Calculated properties

DFT (r2SCAN) predicts that La2ScRh3As4 [P-4m2] has a maximum ρλ over the transport axes of 57.6 ×10⁻¹⁶ Ω m².

DFT (r2SCAN) predicts that CaPd2In [P63/mmc] has a maximum ρλ over the transport axes of 19.3 ×10⁻¹⁶ Ω m².

DFT (r2SCAN) predicts that Ca2MgAl2 [Immm] has a maximum ρλ over the transport axes of 29.5 ×10⁻¹⁶ Ω m².

DFT (r2SCAN) gives Mg2ZnIn8 [P4/mmm] a maximum ρλ over the transport axes of 11.6 ×10⁻¹⁶ Ω m².

DFT (r2SCAN) predicts that CaAg6Al6 [Immm] has a maximum ρλ over the transport axes of 20.2 ×10⁻¹⁶ Ω m².

r²SCAN+rVV10 predicts that Nb2TeSe8 [I422] has a maximum ρλ over the transport axes of 948 ×10⁻¹⁶ Ω m².

DFT (r2SCAN) predicts that Mg3PtAl3Ge2 [P-62m] has a maximum ρλ over the transport axes of 28.2 ×10⁻¹⁶ Ω m².

DFT (r2SCAN) gives Sc2Pt3Zn2 [C2/m] a maximum ρλ over the transport axes of 20.5 ×10⁻¹⁶ Ω m².

DFT (r2SCAN) gives SrPd4GaSn2 [R-3m] a maximum ρλ over the transport axes of 24.9 ×10⁻¹⁶ Ω m².

DFT (r2SCAN) predicts that HfZr2Ni2Pd2Sb4 [Pm] has a maximum ρλ over the transport axes of 121 ×10⁻¹⁶ Ω m².

DFT (r2SCAN) predicts that Zr2Pd3Zn2 [C2/m] has a maximum ρλ over the transport axes of 18.6 ×10⁻¹⁶ Ω m².

DFT (r2SCAN) gives Ru3Si [P4/mmm] a maximum ρλ over the transport axes of 11.4 ×10⁻¹⁶ Ω m².

DFT (r2SCAN) predicts that Y4Ni3Cu [Pmm2] has a maximum ρλ over the transport axes of 34.8 ×10⁻¹⁶ Ω m².

DFT (r2SCAN) predicts that YPd2Ge2 [I4/mmm] has a maximum ρλ over the transport axes of 15.3 ×10⁻¹⁶ Ω m².

DFT (r2SCAN) predicts that NdCr4Al8 [I4/mmm] has a maximum ρλ over the transport axes of 57.9 ×10⁻¹⁶ Ω m².

DFT (r2SCAN) predicts that HfPdPtAu [I-4m2] has a maximum ρλ over the transport axes of 19.1 ×10⁻¹⁶ Ω m².

DFT (r2SCAN) predicts that Ti4CN [P21/c] has a maximum ρλ over the transport axes of 16.7 ×10⁻¹⁶ Ω m².

DFT (r2SCAN) gives La3Cu4Zn4 [Immm] a maximum ρλ over the transport axes of 20.8 ×10⁻¹⁶ Ω m².

DFT (r2SCAN) gives VAlAsO [P4/nmm] a maximum ρλ over the transport axes of 48.3 ×10⁻¹⁶ Ω m².

DFT (r2SCAN) gives MnIrS3 [R-3] a maximum ρλ over the transport axes of 56.8 ×10⁻¹⁶ Ω m² and a spin polarization of the current of 100 %.

DFT (r2SCAN) predicts that AgPdSnSe4 [Imma] has a maximum ρλ over the transport axes of 41.3 ×10⁻¹⁶ Ω m².

DFT (r2SCAN) predicts that ZrPd3Zn2 [P4/mmm] has a maximum ρλ over the transport axes of 20.7 ×10⁻¹⁶ Ω m².

DFT (r2SCAN) predicts that Sc5HfAl4 [P4/mmm] has a maximum ρλ over the transport axes of 59.3 ×10⁻¹⁶ Ω m².

DFT (r2SCAN) predicts that NiRhPd [Cm] has a maximum ρλ over the transport axes of 11.2 ×10⁻¹⁶ Ω m² and a spin polarization of the current of 19 %.